DFT results

Calculations on Tl3Ce2MnS6 (C2/m) with r2SCAN+rVV10 yield a magnitude of ms(Ce) with SOC of 0.56 μ_B and a magnitude of ms(Mn) with SOC of 4.39 μ_B.